Simulation summary

a free-standing (-111) film of 6 cation layers cut from monoclinic (P21/c) ZrO2, with 2 H2O taken up on each face, doped with 2 Y for Zr and 1 O vacancy per 44 Å² cell, dopants in the second cation layer | r2SCAN+rVV10 (remark: not checked against measurements; sensitive to the arrangement of H) | doping-induced change in the vacuum level difference (dopant-side surface minus opposite surface) -0.39 eV
free-standing (-111) slab of monoclinic (P21/c) Hf0.5Zr0.5O2 with 6 cation layers, Hf and Zr in alternate planes, with 2 H2O taken up on each face, doped with 1 Sr for Hf and 1 O vacancy per 44 Å² cell, dopants in the outermost cation layer at the face with the higher vacuum level before doping | LDA on r2SCAN+rVV10 geometries (remark: not checked against measurements; sensitive to the arrangement of H) | doping-induced change in the work function difference between faces (initially higher vacuum-level face minus initially lower) -0.74 eV
slab model of the tetragonal HfO2 (101) surface (P42/nmc, free-standing, 6 cation layers), indexed on a 3.6 × 3.6 × 5.2 Å cell, with 2 H2O taken up on each face, doped with 1 Si for Hf per 45 Å² cell, dopants in the outermost cation layer at the face with the lower vacuum level before doping | LDA on r2SCAN+rVV10 geometries (remark: not checked against measurements; includes the doped film's leaving its phase; sensitive to the arrangement of H) | doping-induced change in the work function difference between faces (initially higher vacuum-level face minus initially lower) 1.51 eV